| Compound | System | Functional | Remark | Energy relative to the bulk rutile (P42/mnm) phase and free NH3 at 0 K [meV per cation] | Energy of the crystal that it was cut from relative to the bulk rutile (P42/mnm) phase [meV per cation] |
|---|---|---|---|---|---|
| a free-standing (001) film of 6 cation layers cut from brookite (Pbca) TiO2 | indexed on a 9.2 × 5.4 × 5.1 Å cell, with 2 NH3 taken up on each face per 50 Å² cell | LDA on r2SCAN+rVV10 geometries | not checked against measurements; these methods wrongly put other TiO2 phases below rutile | 59.0 | -31.7 |